Calculated properties

Q: What does rVV10 give for monoclinic C₁₈H₁₂ [C2/c] (pressure: 2 GPa)?
A: The harmonic average of the effective mass of holes over crystal directions is 1.583 m_0.

Task: estimate the GGA-PBEsol result for Cd3Hg3Se5Te [P3m1].
Answer: formation energy -0.35 eV atom⁻¹

Q: What does mBJ give for orthorhombic AuCsHgO₂ [Cmme]?
A: The theoretical minimum direct energy gap is 1.580 eV.

Task: estimate the AM05 result for orthorhombic CdHgMgSe₄Zn [Pmm2].
Answer: formation energy -0.65 eV atom⁻¹